Simulation summary

- Mn₂ZrTe₄ (manganese zirconium telluride) in C2/m, #12: r²SCAN+rVV10 C46 0.6 GPa
- Zn2CrSbO6 in P21/m: r²SCAN+U effective electron mass at 9° to the [101] direction 0.32 m_e, effective electron mass at 10° to the [101̄] direction 0.36 m_e, electron effective mass m_e* along the b direction 0.42 m_e
- intermetallic YRh₄Al₈ in I4/mmm, #139: DFT-r2SCAN volume 16 Å3/atom
- Cs₂UO₂F₄ in C2/m, #12: r²SCAN shifted to the HSE06 gap threshold energy for direct absorption of 1 per micrometer 6.15 eV, calculated absorption onset energy minus bandgap 1.15 eV, threshold energy for direct absorption of 10 per micrometer 6.50 eV, direct optical absorption coefficient α at λ = 589 nm 0.00 per μm, ideal solar conversion efficiency of a 0.5 micron thick PV cell without phonon-assisted absorption 0.0 %
- La₂MnCrO₆ (lanthanum manganese chromium oxide) in P1̄, #2: r²SCAN+U shear modulus 82.7 GPa, E-modulus 213 GPa, Poisson's ratio ν 0.29, D_calc 6.64 g/cm3, bulk modulus under hydrostatic loading 165 GPa, universal elastic anisotropy index 0.14
- Ba4Zn3Bi8 in P-4m2: r²SCAN+rVV10 wavelength of the dip in reflectivity 600 nm, reflectance at the dip 31 %
- intermetallic Ca₃Ga₂Sn₂ in Immm, #71: DFT-r2SCAN L* 74, colour parameter a* 0.00, b* value -4, C* value in CIELAB color space 4
- intermetallic La₂PdPt₃Zn₄ in P4̄m2, #115: DFT-r2SCAN (remark: metallic, and in good metals electrons carry most of the heat) ratio of bulk to shear moduli (K/G) 5.10, longitudinal wave velocity 3.69 km s⁻¹, transverse elastic wave velocity v_t 1.46 km s⁻¹, average elastic wave velocity v_m 1.65 km s⁻¹, Θ_D 183 K, minimum lattice thermal conductivity κ_min 0.51 W m⁻¹ K⁻¹
- intermetallic Fe₅CuAl₆ in Cmmm, #65: DFT-r2SCAN shear modulus 79.3 GPa, E-modulus 199 GPa, Poisson's ratio ν 0.26, D_calc 5.48 g/cm3, bulk modulus under hydrostatic loading 136 GPa, universal elastic anisotropy index 1.1
- Ca₃Rh₆As₅ (calcium rhodium arsenide) in Pmmn, #59: DFT-r2SCAN E_form -0.9 eV/atom
- intermetallic SrRh in Cmcm, #63: DFT-r2SCAN free-carrier plasma energy without interband screening 3.25 eV, smallest principal Drude plasma energy ħω_p 2.49 eV, lowest volume plasmon energy E_p 6.76 eV, solar-weighted absorptance of an optically thick sample 54 %, daylight transmittance of a 10 nm film 27 %, width of the energy range where the principal components of Re ε differ in sign 0.00 eV
- intermetallic Zr₃Ti₂Au₃ in P6₃/mcm, #193: DFT-r2SCAN bulk elastic modulus 139 GPa